[r²SCAN-D4/SMD//B3LYP-D4 with no outer waters] aqueous conversion of [TaO(C2HO4)(C2O4)(H2O)2] (pentagonal bipyramidal, singlet, ligand bound by 4 carboxyl O, protonated at carboxyl O) to [Ta(C2O4)2(OH)(H2O)2] (pentagonal bipyramidal, singlet, ligand bound by 4 carboxyl O), balanced by liquid water; ligand, in any protonation state: oxalate (remark: not checked against measurements): Gibbs energy change under standard-state conditions at 25 °C = -9.7 kJ mol⁻¹
[LC-ωPBE-D3(BJ)/SMD//B3LYP-D4 with no outer waters] aqueous conversion of [Sn(NH3)(H2O)5]²⁺ (distorted pentagonal pyramidal, singlet) to [Sn(NH3)(H2O)4]²⁺ (square pyramidal, singlet), reaction balanced with liquid water (remark: not checked against measurements): Gibbs energy change under standard-state conditions at 25 °C = -7.6 kJ mol⁻¹
[LC-ωPBE-D3(BJ)/SMD//B3LYP-D4 with no outer waters] aqueous conversion of [MoO2F3(H2O)]⁻ (distorted octahedral, singlet) to [MoO2F3]⁻ (trigonal bipyramidal, singlet), reaction balanced with liquid water (remark: not checked against measurements): Gibbs energy change under standard-state conditions at 25 °C = -9.7 kJ mol⁻¹
[ωB97M-V/SMD//B3LYP-D4 with no outer waters] the aqueous conversion of [AsCl2(OH)2]⁻ (seesaw, singlet) to [AsOCl2]⁻ (trigonal pyramidal, singlet), balanced by liquid water (remark: not checked against measurements): Gibbs energy change under standard-state conditions at 25 °C = 18.0 kJ mol⁻¹